Simulation summary

amorphous indium zinc oxide with an atomic In:Zn ratio of 1:3, Zn atom (bonded to 4 O; 2.99 Å from the defect) at an O vacancy (charge 0; the missing O was bonded to 2 In and 2 Zn; nearest metals Zn at 1.5 Å, In at 1.9 Å, In at 2.4 Å, Zn at 2.6 Å and Zn at 3.0 Å); r²SCAN (remark: not checked against measurements; a learned potential made the glass; it may ionize in a larger cell; includes a lasting rearrangement of the glass; with the core hole its sign may differ); initial-state chemical shift of the Zn 1s binding energy from its mean in the defect-free film 0.69 eV; Zn 1s binding energy shift in the initial-state approximation, relative to the same atom without the defect 0.00 eV
amorphous mixed oxide of indium, gallium and zinc in the atomic proportions 1:1:2, metal with a share of the trapped electrons at interstitial H (charge -1; with two electrons trapped on metals); HSE06 on r2SCAN geometries (remark: such values missed their lab check; a learned potential made the glass; some sites may ionize in a larger cell; some sites include a lasting rearrangement of the glass; most sites are probably less stable than at charge +1); ⁶⁷Zn QCC magnitude (C_Q), avg. of 8 sites where the metal is Zn 21.7 MHz; lowest absolute value of C_Q(⁶⁷Zn) across 8 Zn-occupied sites 12.4 MHz; maximum magnitude of the ⁶⁷Zn quadrupolar coupling constant C_Q over 8 sites where that atom is Zn 30.8 MHz; 1σ scatter of absolute ⁶⁷Zn C_Q values over 8 sites occupied by Zn 5.8 MHz
germanium, C–vacancy pair (C_Ge–V_Ge), spin state with total moment 1 μB for defect charge -1 and 2 μB for defect charge -2; HISS + one-dimensional multiphonon theory with HSE06 coupling (remark: the spin is unsure; from an extrapolated curve; other routes probably dominate; such values missed their lab check badly, and real capture can be far faster); electron capture cross section by direct multiphonon emission at 300 K for the defect in charge state -1 3.1e-19 cm²
interstitial Cu solute atom in organically modified silicate glass (SiCOH) with two methyl groups to every three Si, total cell charge +1, mean over cells of the lowest-energy site; r²SCAN (remark: this method missed its lab check; the glass is a bond-switching model); shortest interatomic distance from Cu 1.92 Å
the gas-phase dissociative ionization e⁻ + CH2ClBr → CHClBr⁺ + H + 2 e⁻; CCSD(T)//ωB97X-D3(BJ); minimum energy thermochemically required for the reaction at 0 K 12.27 eV
NiSi (space group Pnma), Li on Si's site, rich limits set by the pure elements or spontaneous vacancies, ignoring other compounds; r²SCAN (remark: not checked against measurements); Li impurity formation energy in the Ni-rich limit, referenced to bulk Li -0.54 eV; Li impurity formation energy in the Si-rich limit, referenced to bulk Li 0.41 eV
molybdenum disilicide (space group I4/mmm, No. 139), C11b structure, uniaxial tension along [111], all other stress components relaxed; r²SCAN (remark: past the first instability in r2SCAN); separation of the neighboring silicon atoms pulled apart most under tensile loading to 12.5% strain 2.943 Å; separation of the neighboring silicon atoms pulled apart most under tensile loading to 15% strain 3.041 Å; separation of the neighboring silicon atoms pulled apart most under tensile loading to 16.3% strain 3.093 Å; separation of the neighboring silicon atoms pulled apart most under tensile loading to 16.9% strain 3.124 Å; separation of the neighboring silicon atoms pulled apart most under tensile loading to 17.5% strain 3.153 Å; separation of the neighboring silicon atoms pulled apart most under tensile loading to 18.1% strain 3.196 Å
2×1-reconstructed Si(100) with both atoms of each dimer terminated by one H apiece, reaction Si-H* + MoO2Br2 → Si-Br* + MoHO2Br, 1.18 nm² surface unit cell; HSE06-D3(BJ)//r2SCAN+rVV10 (remark: r2SCAN+rVV10 missed its lab check on barriers); activation barrier from the adsorbed state 0.98 eV; transition-state energy relative to the separated reactants 0.26 eV
gas-phase dissociative ionization e⁻ + Si(nPr)F2 → Si(nPr)F + F⁺ + 2 e⁻; PBE0-D3(BJ)//ωB97X-D3(BJ) (remark: not checked against measurements); minimum energy thermochemically required for the reaction at 0 K 22.65 eV
tetragonal P4mm KNbO3(001) slab between two Ir-terminated IrAl(001) contacts held at the same potential, 17 cation planes with KO outermost, IrAl (structure type CsCl) strained to the film's in-plane cell, sharp-interface monodomain model; TASK on r2SCAN+rVV10 geometries (remark: the same calculation in HSE06 missed its lab check; the electrode is strained by up to 6.1%; sensitive to the k-mesh; carriers spilled into the film in r2SCAN+rVV10, so barriers and fields reflect a pinned band edge, not the interface); Φn (P pointing away from the interface) 0.68 eV; EC − EF at the interface that the polarisation points towards -0.27 eV; p-type SBH (polarization away from the interface) 1.76 eV; Φp (P pointing toward the interface) 2.71 eV
polar Pca2_1 Hf0.5Zr0.5O2(001) slab between two TaN(110) electrodes held at the same potential, tFE = 8 cation layers, ordered cations, B1-TaN strained to the FE lattice, abrupt monodomain model, P vs. cubic fluorite; PBEsol with a finer k-mesh on r2SCAN+rVV10 geometries (remark: the same calculation in r2SCAN+rVV10 missed its lab check; includes any change in the interface's bonding); electron barrier with polarization pointing away from the electrode minus that with it pointing toward the electrode 0.61 eV
Nb-substituted ZnO (P63mc, Zn-site dopant fraction 2.78%, dopant concentration 1.2×10²¹ cm⁻³), periodic array of neutral dopants, at the undoped r2SCAN lattice, site symmetry m, no spin-orbit coupling; HSE06 on r2SCAN geometries (remark: not checked against measurements; another form is close in energy, and other methods may prefer it); magnetic moment per impurity atom 2.46 μB; local magnetization on Nb 1.51 μB; moment carried by the atoms neighbouring niobium 0.09 μB
Al(Me-amd)(C2H5)/NiAl(110) (Al/Ni termination), Me-amd: N,N'-dimethylacetamidinate; rev-vdW-DF2 (remark: this method missed its lab check); formation energy taking Al(s), CH4(g), NH3(g) and H2(g) as the reference states 3.18 eV
(3-aminopropyl)triethoxysilane adsorbed on amorphous SiO2 with 2.1 OSiMe3 and 2.1 OH per nm², intact molecule, surface coverage 0.69 nm^-2; r2SCAN+rVV10 (remark: distant slab atoms move, so it may depend on the cell's size; one small patch, and a learned potential made the glass; the surface is metastable, as it has a lower form); surface deformation energy 0.42 eV; ΔE_def of the adsorbate 0.02 eV; E_int between the deformed adsorbate and surface -1.72 eV; non-local dispersion part of the adsorption energy -0.70 eV
amorphous Si3N4 with 4.3 NH2 and 4.3 NH per nm², reaction NH2* + Hthd → thd* + NH3 (Hthd = 2,2,6,6-tetramethyl-3,5-heptanedione (enol)), 2.33 nm² cell, gas at 10 Pa; transition-state theory on r2SCAN+rVV10 (remark: this method missed its lab check on sticking probabilities; a higher saddle may lie on the way; an upper limit; its edge-sharing tetrahedra may be unusually reactive; one patch of a glass that a learned potential made; the slab has a lower form); kB T² d ln k/dT for the reaction from the adsorbed state at 250 °C 1.05 eV; log10 of the pre-exponential factor for the reaction from the adsorbed state in s⁻¹ at 250 °C 11.7; decadic logarithm of the rate coefficient in s⁻¹ for reaction out of the adsorbed state at 250 °C 1.5; log10 of the reactive sticking coefficient at 250 °C -9.4
an interstitial O2 molecule in amorphous In-Ga-Zn oxide (In:Ga:Zn = 1:2:1), at a site beside a void where it rests at charge 0 as a triplet O2 molecule, with O bonded to no metal, and O bonded to no metal; HSE (remark: a learned potential made the glass; not checked against measurements, and a related check on crystals missed; one site in one model); (0/2-) thermodynamic transition level below the conduction band edge 0.47 eV; (0/-) thermodynamic transition level below the conduction band edge 0.71 eV; (-/2-) thermodynamic transition level below the conduction band edge 0.23 eV
reaction CH* → C* + H* on Al/Sc-terminated Al3Sc(111) precovered with 14.6 N per nm², 1.16 nm² surface supercell; r2SCAN+rVV10//rev-vdW-DF2 (remark: not checked against measurements; the surface itself rearranges; the layer rearranges into a lower form than its reference; the layer rearranges into a higher form than its reference, and a lower one may exist; the layer has a lower arrangement that the search missed; may include a further rebuilding of the surface); ΔE_rxn (species adsorbed separately) -0.97 eV
BaZnSi (space group P6_3/mmc, No. 194), structure optimized with r2SCAN; r2SCAN + Boltzmann transport with a constant mean free path (remark: not checked against measurements); orbital contribution to the transverse MR ratio (3-axis avg., B·λ = 100 T·nm) 1.5 %; orbital contribution to the transverse MR ratio (3-axis avg., B·λ = 1000 T·nm) 60 %; three-axis-averaged longitudinal orbital magnetoresistance at Bλ = 100 T·nm 0.14 %; three-axis-averaged longitudinal orbital magnetoresistance at Bλ = 1000 T·nm 4.0 %
cation-deficient wurtzite Al0.75Sc0.25N with 2.08% of cation sites vacant to compensate Si on 6.25% of cation sites, (0001) film, +2% biaxial strain, one Al32Sc12Si3N48 SQS; r2SCAN+rVV10; Al effective coordination number 3.9; average bond length lav of Al 1.912 Å; Sc effective coordination number 4.1; average bond length lav of Sc 2.098 Å; Si effective coordination number 3.8; average bond length lav of Si 1.781 Å
polar orthorhombic HfO2 (space group Pca2_1) with 3.12% of the cations replaced by Y and 1.56% of the anions replaced by F, zero pressure, single Hf31YO63F SQS realization, uniform (no nucleation or domain walls) switching via Pbcm with through-plane O displacement past the cations; r2SCAN+rVV10 (remark: this method missed its lab check; real films switch at far lower fields); intrinsic coercive field from max. dE/dP along the path, forward switching 17.2 MV/cm; ideal coercive field from the steepest point of the switching energy profile, backward 17.2 MV/cm
NaPt3B (space group P6/mmm, No. 191), structure optimized with r2SCAN; r2SCAN + SOC + Boltzmann transport with a constant mean free path (remark: the same calculation in r2SCAN missed its lab check; a component's sign depends on the scattering that is assumed); ordinary RH at 295 K (H ∥ a, low-field limit, negative if electron-like) -1.40 ×10⁻¹⁰ m³/C; ordinary Hall coefficient R0 in the low-field limit (T = 295 K, H ∥ c, negative for electrons) 1.59 ×10⁻¹⁰ m³/C; ordinary RH at 295 K (low-field limit, directional average, negative if electron-like) -0.404 ×10⁻¹⁰ m³/C
clean RuAl(110), surface Ru atom (bonded to 6 Al and 4 Ru, and to 2 C and Co of the adsorbate; 0.2 Å above the adsorbate-free surface's top heavy atom) beside intact adsorbed Co(CO)3(NO), adsorbed at an areal density of 1.00/nm²; RPBE ΔSCF on r2SCAN+rVV10 geometries (remark: its lab check passed, but had no case like this; its calibration, in a metal, may not carry over; at best metastable, as a reacted form is lower); EB(Ru 3d5/2) (EF = 0, calibrated to one experimental line) 279.31 eV
bare C54-TiSi2(001), bis(dimethylamino)dimethylsilane adsorbed, 1.57 nm² cell; r2SCAN+rVV10 (remark: the slab has a lower form); shortest N–Ti distance between the molecule and the surface (N in the molecule, Ti in the surface) 2.50 Å; maximum adsorption-induced Si–N bond stretching in the molecule 5 %; net Bader charge on the adsorbed molecule -0.11 e
metathesis reaction CuI + Si2H6 → CuH + SiH3SiH2I in the gas phase; collision-limit rate theory on PBE0-D3(BJ)//ωB97X-D3(BJ) (remark: not checked against measurements; no saddle was found, and the real rate may be far lower); log10 of an upper limit on the rate constant (cm³ molecule⁻¹ s⁻¹) at 100 °C in the high-pressure limit -20.5; log10 of an upper limit on the rate constant (cm³ molecule⁻¹ s⁻¹) at 200 °C in the high-pressure limit -18.1; log10 of an upper limit on the rate constant (cm³ molecule⁻¹ s⁻¹) at 300 °C in the high-pressure limit -16.5; log10 of an upper limit on the rate constant (cm³ molecule⁻¹ s⁻¹) at 400 °C in the high-pressure limit -15.4